Simulation summary

formula & system & theory & remark & result \\
\hline
bare buckled-dimer Si(100)-p(2×2) surface & band of the rock of CH3 bonded to C (mixed with the rock of CH3 bonded to N; rock of CH2 bonded to C and N; the higher in wavenumber of 2 such; one mode per cell) at the reacting site after the step Hf(NEtMe)4 → Hf(NEtMe)3* + NEtMe*, 1.2 nm² cell & PBEsol & not checked against measurements; the product may have lower forms & IR intensity per cell with the field normal to the surface 3.6 km/mol \\
α-cristobalite SiO$_{2}$(101) surface with 4.9 single silanol groups per nm² & band of the symmetric Si-C stretch of CH3 bonded to Si (mixed with the motion of the slab's own bonds; symmetric Si-O stretch of O bonded to two Si; one mode per cell) at the reacting site after the step O-H* + SiMe3(OEt) → O-SiMe2(OEt)* + CH4, 1.6 nm² cell & PBEsol & not checked against measurements; the product may have lower forms; less sure, as it couples to atoms that were held; rough, from few k-points & in-plane IR intensity per cell (x + y) 14 km/mol \\
a-InGaZnO$_{4}$ surface at a coverage of 6.9 OH/nm² & band of the bend of OH bonded to Ga and In (the higher in wavenumber of 2 such; one mode per cell) at the reacting site after the step O-H* + O-Si(SiCl3)Cl2* → (O)2Si(SiCl3)Cl* + HCl (earlier: Si2Cl6 binds at O-H and loses Cl as HCl; SiCl3 = trichlorosilyl), 1.2 nm² cell & PBEsol & not checked against measurements; one small patch, and a learned potential made the glass; another conformer than in r2SCAN+rVV10; a dipole slope is far from the other methods'; the product may have lower forms & IR intensity per cell with the field normal to the surface 4.1 km/mol \\
β-Si3N4(0001) with 6.0 NH2 and 6.0 NH per nm² & band of the rock of CH3 bonded to C (mixed with the Mo-N stretch of N bonded to C and Mo; the highest in wavenumber of 4 such; one mode per cell) at the reacting site after the step N-H* + Mo(NtBu)2(NMe2)2 → N-Mo(NtBu)2(NMe2)* + HNMe2, 1.5 nm² cell & r2SCAN+rVV10 & not checked against measurements; the product may have lower forms & IR intensity per cell with the field normal to the surface 1.5 km/mol \\